- hydroxylated α-Al$_2$O$_3$(0001) surface with 15.3 bridging OH groups per nm², band of the Hf-O stretch of O bonded to two Al and Hf (mixed with the Al-O stretch of O bonded to two Al and Hf; one mode per cell) at the reacting site after the step O-H* + HfI4 → O-HfI3* + HI, 1.4 nm² cell: PBEsol (remark: not checked against measurements; the product may have lower forms; rough, from few k-points) infrared intensity (per cell, summed over both in-plane directions) 230 km/mol
- amorphous ZrSiO$_4$ network, reaction Si-O + H2 → Si-H + H-O of one molecule with one Si-O bond, mean over 3 typical bonds: PBE0-D3(BJ) on r2SCAN+rVV10 geometries (remark: barely checked against measurements; a learned potential made the glass; probably about 0.2 eV too low, to judge by coupled cluster on molecules; the search is unsure in glasses with a metal; at some sites the attacked bond doesn't fully break; at some sites it includes the molecule's move from another atom, where it may react more easily) activation barrier (from the molecule's lowest state beside the bond) 2.37 eV
- gaseous BCl2, name: boron dichloride: binary-encounter-Bethe (BEB) theory on G0W0 levels//ωB97X-D3(BJ) (remark: not checked against measurements) total electron-impact ionization cross section at 10 eV 0.0909 Å², total electron-impact ionization cross section at 12 eV 0.279 Å², total electron-impact ionization cross section at 15 eV 1.11 Å², total electron-impact ionization cross section at 20 eV 3.18 Å², total electron-impact ionization cross section at 30 eV 5.97 Å², total electron-impact ionization cross section at 50 eV 8.14 Å²
- WS$_2$ monolayer, one impact of a neutral 5 eV Cl atom, incident along the normal, on a line that passes 0.49 Å from S at the top and 1.42 Å from W 1.6 Å below the top, slab at 0 K: r2SCAN molecular dynamics (remark: one trajectory, not a mean) greatest depth of the Cl (below the host's highest atom, negative above it) -1.33 Å, closest approach of the projectile to any S atom 1.72 Å, closest approach of the projectile to any W atom 3.19 Å, greatest recoil energy of any of the slab's S atoms 2.16 eV, greatest recoil energy of any of the slab's W atoms 0.65 eV
- amorphous In-Ga-Zn-O (In:Ga:Zn = 10:1:1), In atom (with a share of the trapped electrons; neighbours O at 2.09, 2.16, 2.33 and 2.50 Å; nearest metal In at 2.88 Å; 5.89 Å from the defect) at interstitial H (charge -1; as a hydroxyl; nearest metals In at 2.4 Å, In at 2.7 Å, In at 2.8 Å, Ga at 2.9 Å and In at 3.4 Å): LAK ΔSCF on r2SCAN geometries (remark: not checked against measurements; a learned potential made the glass; the structure isn't a minimum in HSE06; it may ionize in a larger cell; metals trap two of the electrons, and in HSE06 such forms are almost never as stable as charge +1; includes a lasting rearrangement of the glass; without the cell's charged background, about 0.2 eV higher per unit of positive charge) core-level In 3d binding-energy shift (relative to its element's mean in the defect-free film) -0.53 eV
- product complex of the gas-phase ligand exchange Ga(CH3)3 + Al(N(CH3)2)3 → Ga(N(CH3)2)(CH3)2 + Al(N(CH3)2)2(CH3), singlet: ωB97X-D3(BJ) Ga-C distance (bond that the reaction breaks) 3.90 Å, Ga-C Mayer bond order (bond that the reaction breaks) 0.00, Al-N distance (bond that the reaction breaks) 1.96 Å, Al-N Mayer bond order (bond that the reaction breaks) 0.63, Ga-N distance (bond that the reaction forms) 2.03 Å, Ga-N Mayer bond order (bond that the reaction forms) 0.58
- amorphous In-Ga-Zn-O (In:Ga:Zn = 3:2:1), Zn atom (bonded to 6 O; to 5 O without the defect; 3.01 Å from the defect) at interstitial H (charge -1; as a hydroxyl; nearest metals Zn at 2.4 Å, Zn at 2.6 Å, Ga at 2.7 Å, In at 2.7 Å and In at 3.0 Å): r2SCAN (remark: such values missed their lab check; a learned potential made the glass; metals trap two of the electrons, and in HSE06 such forms are almost never as stable as charge +1; includes a lasting rearrangement of the glass) quadrupole coupling C_Q of ⁶⁷Zn 13.4 MHz, field-gradient asymmetry η 0.67
- unsupported orthorhombic GeO$_2$(100) film (α-PbO$_2$ type, Pbcn, 6 cation layers), indexed on a 4.3 × 5.3 × 4.8 Å cell, with 3 H2O taken up on each face per 25 Å² cell: r2SCAN+rVV10 (remark: not checked against measurements; some molecules are loosely bound and turn easily; sensitive to the arrangement of H) effective coordination number in cation layer 1 (counted from the face with the higher vacuum level) 5.9, effective coordination number in cation layer 2 (counted from the face with the higher vacuum level) 5.9, effective coordination number in cation layer 3 (counted from the face with the higher vacuum level) 6.0, effective coordination number in cation layer 4 (counted from the face with the higher vacuum level) 6.0, effective coordination number in cation layer 5 (counted from the face with the higher vacuum level) 5.9, effective coordination number in cation layer 6 (counted from the face with the higher vacuum level) 5.9
- amorphous oxide of Ga and Zn in the atomic ratio 5:1, O atom (bonded to 2 Ga and 1 Zn at 1.84 to 2.11 Å), defect-free, quenched sample 7: LAK on r2SCAN geometries (remark: such values missed their lab check; a learned potential made the glass) quadrupole coupling C_Q of ¹⁷O 4.70 MHz
- NbB$_2$ (niobium boride) in P6/mmm, #191, interstitial Pt diffusion: r2SCAN Bader charge of Pt (at the transition state) -0.88 e, magnetic moment of Pt (at the transition state) 0 μB, relaxation volume (at the transition state) 28.5 Å³, shortest Pt-B distance (at the transition state) 2.04 Å, shortest Pt-Nb distance (at the transition state) 2.28 Å
- a shorted capacitor of wurtzite Al0.67Sc0.33N (0001) between Mo(110) electrodes, 8 cation planes thick, ordered alloy with zigzag chains of the rarer cation, bcc Mo strained to fit the film, abrupt single-domain model, with Ru in place of the metal of the electrode's first plane at its top interface, polarized toward the top interface: LDA on r2SCAN+rVV10 geometries (remark: not checked against measurements; an electrode reconstructed) out-of-plane electric field in the film (negative if it opposes the polarization) 1.4 MV/cm
- the reaction Ru(acac)2(CO)2* → Ru(CH3C(O)CHC(CH2)O)(acac)(CO)2* + H* on Ru(0001) precovered with 3.8 NH per nm², 1.59 nm² cell, acac: acetylacetonate: harmonic transition-state theory on r2SCAN+rVV10//rev-vdW-DF2 (remark: the same calculation in rev-vdW-DF2 missed its lab check on clean surfaces' barriers; any barrier to entering the layer is left out; may be too fast, as any rise to the separated fragments isn't counted) log10 of the reaction probability per collision from the gas (300 °C, if the layer doesn't block it) 0.0
- a-Si$_2$N$_2$O (1.7 NH$_2$ nm⁻², 3.4 OH nm⁻², 3.4 NH nm⁻²), etch step (*N)(*O)2SiF + HF(g) → (*N)(*O)SiF2 + *OH (HF breaking the Si-O back bond, with a neighbouring group of the surface as the proton's relay), at the Si that starts bonded to F at 1.59, O at 1.62, O at 1.62 and N at 1.70 Å, whose 1.62 Å bond breaks, 1.18 nm² cell: transition-state theory on rev-vdW-DF2//r2SCAN+rVV10 (remark: r2SCAN+rVV10 missed its lab check on barriers; its edge-sharing tetrahedra may be unusually reactive; one patch of a glass that a learned potential made; one site of one small amorphous model; the saddle may be that of another motion; the surface is metastable, as it has a lower form) log10 of the rate of crossing the barrier in s⁻¹ (from the gas at 1 Torr, per free site, 250 °C) -7.4, log10 of the rate of crossing the barrier in s⁻¹ (from the gas at 1 Torr, per free site, 600 °C) -3.3, log10 of the rate constant of crossing the barrier in s⁻¹ (from the adsorbed state, 25 °C) -17.7, log10 of the rate constant of crossing the barrier in s⁻¹ (from the adsorbed state, 250 °C) -4.5, log10 of the rate constant of crossing the barrier in s⁻¹ (from the adsorbed state, 600 °C) 2.6
- Ni in Fm-3m, P trapped at a vacancy, ferromagnetic: RPBE (remark: not checked against measurements) log10 of the vacancies per host atom needed to trap half of the P (100 °C) -45.6, log10 of the vacancies per host atom needed to trap half of the P (400 °C) -25.8, log10 of the vacancies per host atom needed to trap half of the P (800 °C) -16.7
- clean amorphous InGaZnO$_4$ after addition of HCl at 6.0 nm⁻², recoil ejection of Cl from the surface, kick along the outward normal to the Cl atom, which has 1 Cl-Zn bond to the surface and lies 0.59 Å below the highest atom, 1.16 nm² cell at 0 K, one trajectory after a recoil of 5.093 eV: r2SCAN molecular dynamics (remark: a learned potential made the glass) gain in potential energy (at 10.3 fs) 0.45 eV, gain in potential energy (at 20.8 fs) 1.24 eV, gain in potential energy (at 32.8 fs) 2.06 eV, gain in potential energy (at 46.3 fs) 2.73 eV, gain in potential energy (at 62.8 fs) 3.25 eV, gain in potential energy (at 80.8 fs) 3.53 eV
- perovskite BaZrO3 with 1 Al for Zr and 1 F for O in 8 formula units, lowest arrangement found, stress-free, space group P4, pseudocubic axes a ≤ b ≤ c: PBEsol on r2SCAN+rVV10 geometries (remark: this method missed its lab check; its symmetry isn't settled) optical permittivity along a 4.78, optical permittivity along b 4.78, optical permittivity along c 4.75
- MoN (molybdenum nitride) in Pnma, #62, interstitial B diffusion, at rest B takes a site of N and pushes that atom out, in the fastest direction, along [001], under 1 bar each of B2H6 and H2, as if the solution stayed dilute and no compound formed: RPBE + harmonic transition-state theory on rescaled r2SCAN geometries and vibrations (remark: not checked against measurements; the defect's cell may have distorted, which slightly raises its energy) log10 of the permeability in atoms/(m s) (100 °C) -31.7, log10 of the permeability in atoms/(m s) (400 °C) -5.1, log10 of the permeability in atoms/(m s) (800 °C) 7.3
- monoclinic HfO$_2$, Hf-site Pb, charge -1, spin 1/2, about C1 symmetry, nucleus: O with 3 Hf at 2.08 to 2.21 Å and 1 Pb at 2.40 Å, 2.4 Å from the atom with the most spin: HSE06 (remark: this charge is never the stable one) principal ¹⁷O hyperfine value (smallest in size) -34.4 MHz, principal ¹⁷O hyperfine value (middle in size) -34.5 MHz, principal ¹⁷O hyperfine value (largest in size) -60.3 MHz, core-polarization part of the isotropic ¹⁷O hyperfine coupling 6.53 MHz
- Cd-S bond oxidation in an aqueous medium with H$_2$O$_2$ as the oxidizing agent (CdS represented by a Cd(OH)(H$_2$O)$_2$-SH cluster), 3 further explicit waters, etchant at 1 mol/L, a second alternative to the lowest path found, multistep oxidation: PBE0-D3(BJ)/SMD//B3LYP-D4 (remark: this method missed its lab check; a structure keeps a stray imaginary mode; the metal has fewer neighbors than in many solids, so may react far more easily than its film; the metal may hold too few waters; ωB97M-V's barriers on metals are below measured ones) Gibbs energy barrier at 25 °C (largest rise from the reactants or any minimum reached first) 117.4 kJ/mol
- SiH$_2$CH$_3$ adsorbed on the CH$_3$-precovered Si-terminated NiSi$_2$(111) surface (5.2 CH$_3$/nm²), 1.15 nm² cell: rev-vdW-DF2 (remark: this method missed its lab check on clean surfaces) formation energy (against CH4(g), SiH4(g) and H2(g)) -0.22 eV, change in adsorption energy from the clean surface (positive if weaker) 0.27 eV
- reaction Hf(cyclo[CCHCHCHCH])Cp(NH)* → HfCp(NH)* + cyclo[CCHCHCHCH]* on Hf/N-terminated HfN(100): RPBE//rev-vdW-DF2 (remark: this method puts whole depositions too far uphill) reaction energy (each species adsorbed separately) 0.91 eV
- diamond cubic Si in Fd-3m, Au on Si's site next to Sn on Si's site, net spin 2 μB at charge +1 and 1 μB at charge 0: HSE06 (remark: the spin is unsure) mass-weighted displacement ΔQ between the charge states (+1/0) 2.32 amu^½ Å, largest displacement of an atom between the charge states (+1/0) 0.12 Å
- zinc-blende SZn, defect pair of H at an interstitial site and a S vacancy, charge +1, atom: Zn with 3 S at 2.25 Å, 2.9 Å from the defect: HSE06 ΔSCF on r2SCAN geometries (remark: such values missed their lab check, which had only other elements) core-level Zn 2p binding-energy shift (relative to the perfect crystal) 1.08 eV
- titanium segregated at the Ru(0001)∥O-terminated α-quartz SiO$_2$(0001) coincidence interface, substituting for Ru 0.7 Å from the interface plane, one solute atom per 0.82 nm², matched at 13:4 surface cells, rotated by 13.9°, SiO2 strained by -0.9% and -0.9%: r2SCAN (remark: not checked against measurements; an idealized interface, with no sites tried inside the SiO2) segregation energy from a substitutional site in bulk Ru (negative if bound) -2.34 eV
- α-cristobalite SiO$_2$(101) at a surface fluorine coverage of 4.9 nm⁻², surface F atom (bonded to Si, and to Ta of the adsorbate; 0.5 Å below the adsorbate-free surface's top heavy atom) beside intact adsorbed TaCl5, coverage 0.61 per nm²: r2SCAN ΔSCF on r2SCAN+rVV10 geometries (remark: its lab check passed, but had no case like this) core-level F 1s binding energy (from the vacuum level of the adsorbate-free surface, calibrated to one measured line) 693.79 eV
- reaction Ti(C6H6)2* → Ti(C6H6)* + C6H6* on Si-terminated C54-TiSi2(111) precovered with 1.7 C6H6 per nm², 1.82 nm² cell: rev-vdW-DF2 (remark: this method missed its lab check on clean surfaces' barriers; the path may rise further; any barrier to entering the layer is left out; only an estimate, as no saddle converged) energy of the transition state relative to the gas-phase reactant -0.34 eV
- wurtzite GaN in P63mc, interstitial Ir, charge +2, spin 1/2, about Cs symmetry, nucleus: N with 1 Ir at 1.74 Å and 2 Ga at 1.90 to 2.12 Å, 1.74 Å from the atom with the most spin: PBEsol on HSE06 geometries (remark: this charge is never the stable one; the sign means little, as η is near 1) quadrupole coupling eQVzz/h of ¹⁴N -2.31 MHz
- H-terminated Ge(110) (one H per surface Ge atom), etch step (*Ge)(*GeH)2GeH + Br2(g) → (*GeH)2GeHBr + *GeBr (Br2 breaking the Ge-Ge back bond), 1.36 nm² cell: HSE06-D3(BJ)//r2SCAN+rVV10 (remark: not checked against measurements) reaction energy (from the separated reactants to the product) -1.64 eV
- BN in F-43m, (111) surface, 18.8 Å slab, with a stepped cut in a cell of 5.11 × 5.11 Å at 60°, on one of the slab's two faces, for the N atom 0.17 Å below the outermost atom: r2SCAN (remark: may depend on the slab's thickness; the slab has begun to turn into another phase) Bader charge -2.23 e, shortest N-B distance 1.426 Å
- amorphous In-Ga-Zn-O (In:Ga:Zn = 2:1:2), O atom (bonded to 2 In and 1 Ga; to 2 In and 2 Ga without the defect; 2.26 Å from the defect) at an O vacancy (charge +2; the missing O was bonded to 1 In, 1 Ga and 2 Zn; nearest metals Ga at 2.1 Å, Zn at 2.4 Å, In at 2.6 Å, Zn at 2.8 Å and In at 3.1 Å): LAK on r2SCAN geometries (remark: such values missed their lab check; a learned potential made the glass; includes a lasting rearrangement of the glass) quadrupole coupling C_Q of ¹⁷O 4.59 MHz
- bulk solid Fe(C$_{11}$H$_{16}$N)$_2$, molecular crystal, space group P21212, 2 formula units per primitive cell: rev-vdW-DF2 (remark: this method missed its lab check on differences between like compounds; probably too high, as the crystal has no thermal expansion or disorder) sublimation entropy at 298 K and 1 bar 230 J/(mol K)
- amorphous In-Zn oxide (In:Zn = 1:2), O atom (bonded to 4 Zn at 1.93 to 2.00 Å), defect-free, quenched sample 6: LAK on r2SCAN geometries (remark: such values missed their lab check; a learned potential made the glass) quadrupole coupling C_Q of ¹⁷O 2.30 MHz